Simulation summary

Formula	Symmetry	Case	Functional	Computed minimum vertical band gap [eV]
cristobalite-type AlPO4	I-4	on the lattice of AlAsO4	PBE0@PBE	8.146